Simulation summary

Formula  Symmetry  System  Method  Cell parameter a [Å]  b [Å]  Length of lattice vector c [Å]  Density [g/cm3]  Average nearest-neighbour interatomic distance [Å]  Distance from hafnium to the closest atom in its first coordination shell [Å]
HfTiIr2Si4  Pm  -1% uniaxial strain along [010]  DFT (r2SCAN)  4.694  3.840  6.504  10.24  2.415  2.462